Calculated properties

compound; space group; case; functional; heat of formation [eV per atom]; experimental value
Tl2CdGeSe4; I-42m; -; r2SCAN; -0.54; -
Sn2PI; R-3m; -; r2SCAN; -0.11; -
CaEu2Te3; P-3m1; -; r2SCAN; -1.95; -
Rb2CuBr6; C2/c; -; r2SCAN; -1.01; -
Ba2Nb5O9; P4/mmm; -; r2SCAN; -2.82; -
Li8Sb2Se; I4/mmm; -; r2SCAN+rVV10; -0.89; -
Zr3S4; Pm-3m; -; r2SCAN+rVV10; -1.75; -
Cu3NbTe2Se2; Cmm2; -; r2SCAN; -0.48; -
SrBe2P2; P-3m1; -; r2SCAN; -0.80; -
Lu2AlSi2; Immm; -; PBE; -0.68; -
HfSe2; P-3m1; -; PBE; -1.34; -
K3TaSe5; P6_3/m; -; r2SCAN+rVV10; -1.12; -
MnFe2Au; Pmma; -; r2SCAN; -0.04; -
UZr2TaN4; P3m1; -; r2SCAN; -1.64; -
Zr2SbSe5I; C2/m; -; r2SCAN+rVV10; -1.14; -
LiMnF3; R3; -; r2SCAN; -2.96; -
Ti2MnRh; P4/mmm; no spin; r2SCAN; -0.58; -
ZrTiAs; P-62m; -; PBEsol; -1.04; -
LiPO3; I-42d; -; r2SCAN; -2.42; LiPO3 (monoclinic, P2/c): formation enthalpy = -1254.8 kJ/mol (298 K)
UO2Cl; Cmcm; -; r2SCAN+rVV10; -3.10; UO2Cl (phase not stated): formation enthalpy = -1171.1 kJ/mol (298.15 K)
BaOs2O6; P-31m; -; r2SCAN; -1.67; -
CsKPdAs2; Cmcm; -; r2SCAN; -0.66; -
IrPt2Zn5; Pnma; -; r2SCAN+rVV10; -0.40; -
LiNbSiO5; Cc; -; r2SCAN; -2.87; -
AgSnTe2; I4_1/amd; -; r2SCAN; -0.17; -
NaLiTa2S4; P-3m1; -; r2SCAN; -1.41; -
cesium tellurate (Cs2TeO4); P-3m1; -; PBE; -1.39; -
BiInS2; P2_1/m; -; r2SCAN+rVV10; -0.56; -
ScWO4; C2/m; -; r2SCAN; -2.90; -
Sc4BCl5; C2/m; -; PBEsol; -1.74; -
LiNiScS3; P6_322; -; r2SCAN+rVV10; -1.45; -
K3Ag3Sb2; R-3m; -; HSE06; -0.41; -